Calculated properties

- a free-standing (101) film of 7 cation layers cut from polar orthorhombic (Pca21) Hf0.5Zr0.5O2, polar axis c, Hf and Zr in alternate planes, bare: r2SCAN+rVV10 (remark: this method missed its lab check) cation layer 1–2 spacing change vs. bulk (layer 1 at the positive polar face) -25.2 %, cation layer 2–3 spacing change vs. bulk (layer 1 at the positive polar face) 12.4 %, cation layer 3–4 spacing change vs. bulk (layer 1 at the positive polar face) -4.7 %, cation layer 4–5 spacing change vs. bulk (layer 1 at the positive polar face) 3.2 %, cation layer 5–6 spacing change vs. bulk (layer 1 at the positive polar face) 6.0 %, cation layer 6–7 spacing change vs. bulk (layer 1 at the positive polar face) -11.8 %
- isolated ZnO(101̄0) slab of 6 cation planes built from the P6_3mc wurtzite phase, without adsorbed species: r2SCAN+rVV10 (remark: this method missed its lab check) deviation of the cation interplanar spacing d_1,2 from its bulk value (planes indexed from the surface, averaged over the two film surfaces) -3.4 %, deviation of the cation interplanar spacing d_2,3 from its bulk value (planes indexed from the surface, averaged over the two film surfaces) -0.5 %, deviation of the cation interplanar spacing d_3,4 from its bulk value (planes indexed from the surface, averaged over the two film surfaces) -0.2 %